Crystal; Space group; Method; Density [g/cm³]; Mean distance to the nearest neighbour [Å]; Lattice constant a [Å]; Lattice constant c [Å]; Mean distance from the Eu site to its 6 nearest neighbours [Å]
PtEu; P6_3/mmc, hexagonal; GGA-PBEsol; 11.72; 2.844; 4.568; 5.441; 2.967